Computed values

At the r²SCAN+rVV10 level, La$_{3}$BiO (Pm-3m) shows a density of 8.29 g/cm³, an E$_{hull}$ (compound itself excluded from the hull) of 99 meV per atom, an atomisation energy per atom of 5.33 eV per atom and an electronic density of states at the Fermi level N(E$_{F}$) of 1.01 per eV per atom.
According to r²SCAN+rVV10, zinc gallium selenide (ZnGa$_{2}$Se$_{4}$) (C2) has a density of 5.21 g/cm³, an E$_{hull}$ (compound itself excluded from the hull) of 16 meV per atom and an atomisation energy per atom of 3.40 eV per atom. In experiments on ZnGa2Se4 (defect chalcopyrite, I-4), the density is 5.21 g/cm³ (structure assignment uncertain).
According to r²SCAN, Ni$_{18}$Ge$_{7}$Si$_{2}$ (P-6m2) has a density of 8.57 g/cm³, an E$_{hull}$ (compound itself excluded from the hull) of 4 meV per atom, an atomisation energy per atom of 4.78 eV per atom and an electronic density of states at the Fermi level N(E$_{F}$) of 0.27 per eV per atom.
At the r²SCAN level, Lu$_{2}$CrO$_{6}$ (I-42m) shows a density of 7.17 g/cm³, an E$_{hull}$ (compound itself excluded from the hull) of 4 meV per atom and an atomisation energy per atom of 6.21 eV per atom.
At the PBEsol level, Fe$_{8}$Co$_{16}$Sn$_{7}$B (Fm-3m) shows a density of 9.37 g/cm³, an E$_{hull}$ (compound itself excluded from the hull) of 115 meV per atom and an electronic density of states at the Fermi level N(E$_{F}$) of 0.80 per eV per atom.
At the HSE06 level, Sr$_{2}$CrWO$_{6}$ (C2/m) shows a density of 7.01 g/cm³ and an E$_{hull}$ (compound itself excluded from the hull) of 41 meV per atom.
According to r²SCAN, Al2Mo3N6 (P63/mcm) has a density of 6.66 g/cm³ and an atomisation energy per atom of 5.77 eV per atom.
At the r²SCAN level, Sr$_{2}$[B(OH)$_{4}$](PO$_{4}$) (I-4) shows a density of 3.50 g/cm³, an E$_{hull}$ (compound itself excluded from the hull) of -4 meV per atom and an atomisation energy per atom of 5.14 eV per atom.